Computed values

crystal, space group, case, theory, remark, result
ordered TaSi1.5Ge0.5, No. 38, -, DFT (PBEsol), -, density of states N(E) averaged over approximately EF ± 0.2 eV 0.280 states/eV per atom
L11 PtCu, R-3m, -, DFT (PBEsol), -, density of states N(E) averaged over approximately EF ± 0.2 eV 0.458 states/eV per atom; Fermi-surface average of vF 6.924 10⁵ m/s
Ag2CoAl, No. 156, at 2.5 gigapascals, r2SCAN meta-GGA, -, density of states N(E) averaged over approximately EF ± 0.2 eV 0.354 states/eV per atom; spin polarization P close to the Fermi level -12.28 %; maximum site-projected spin moment 1.627 μ_B
ZnCdO2, P4/mmm, -, DFT-LDA, doubtful, density of states N(E) averaged over approximately EF ± 0.2 eV 0.041 states/eV per atom